DFT results

r²SCAN gives orthorhombic AsSeTa [Immm] a density of states within about 0.2 eV of the Fermi level of 0.438 states/eV per atom.
LDA predicts that orthorhombic AsIn₄NP₂ [Pmm2] has a density of states within about 0.2 eV of the Fermi level of 0.034 states/eV per atom.
r²SCAN gives orthorhombic Si₄Ti₂VZr [Pmmm] a density of states within about 0.2 eV of the Fermi level of 0.500 states/eV per atom.
HSE06 gives hexagonal GeNiTi [P6̄2m] a density of states within about 0.2 eV of the Fermi level of 0.327 states/eV per atom.